{"compound": "ordered In0.8Ga0.2Sb", "space_group": "#44", "method": "GGA-PBEsol", "formation energy from the elements [eV per atom]": -0.08}